First-principles data

formula; space group; method; formation energy per atom [eV atom⁻¹]
intermetallic Ba5Al5Pb; P-6m2, hexagonal; DFT-r2SCAN; -0.4
calcium ytterbium hafnium oxide CaYbHf2O6; P2_1/m, monoclinic; DFT-r2SCAN; -3.6
spinel Y2CdTe4; Fd-3m, cubic; r²SCAN+rVV10; -1.3
Rb2KTlF6; Fm-3m; DFT-HSE06; -2.5
BaAl2SiTe6; P1, triclinic; HSEsol; -0.7
iron chromium oxide Fe3Cr3O8; Pmma, orthorhombic; r²SCAN+U; -2.0
AlMoF6; Fm-3m; DFT-r2SCAN; -3.2
PbBrF; P4/nmm; optB86b-vdW; -1.7